First-principles data

Compound; Space group; System; Theory; Remark; Work function change relative to the clean surface [eV]
Cu; No. 225; Mg solute atom at the (100) surface, unreconstructed, with the step along [011], on the vicinal (9 -1 1) surface with terraces 11.4 Å wide, one Mg per 7.6 Å of step, with Mg in place of a step-edge Cu atom; PBEsol; converged only to about 0.04 eV; -0.30